Computed values

## La3Ni2B2N3 (I4/mmm), (001) surface, no spin
r2SCAN results
surface energy: 0.94 J/m²